We ran ωB97X-D3(BJ) (ωB97X-V for some structures) on the exit-channel complex of the gas-phase MoOF4 + Al(CH3)2Cl → MoOClF3 + Al(CH3)2F ligand exchange (singlet state) and found that its entropy at 298 K and 1 bar relative to the separated reactants is -173.6 J/(mol K).
We ran ωB97X-D3(BJ) on an intermediate of the gas-phase ligand exchange RhCl(CO)2 + AlH(CH3)2 → RhH(CO)2 + Al(CH3)2Cl (singlet, with both the old and the new bonds) and found that its entropy at 298 K and 1 bar relative to the separated reactants is -181.7 J/(mol K), its Rh-Al distance (additional bond between the two reactants) is 2.75 Å, its Rh-Al Mayer bond order (additional bond between the two reactants) is 0.21 and its total Hirshfeld charge on the first reactant's atoms is 0.05 e.